Computed values

revTPSS predicts that Zn$_6$S$_3$TeSe$_2$ (space group C2, #5) (remark: doubtful: it includes the strain energy of another functional's geometry) has an energy of mixing from Zn2STe and Zn2SSe in the P-4m2 structure of 2.779 meV/atom.